First-principles data

Formula, Symmetry, System, Method, Result
K2Nb5O8, P4mm, -, r²SCAN, energy of formation -2.38 eV/atom
Tm11Sb2Te20, "P2/m, no. 10", "neutral Te-site vacancy, Te-rich", r²SCAN, defect formation energy 0.27 eV
Dy8Si8O27, "P2/m, no. 10", -, r²SCAN, energy of formation -3.46 eV/atom
CrIn36Mg3N40, "Pm, no. 6", no spin, r²SCAN, energy of formation -0.14 eV/atom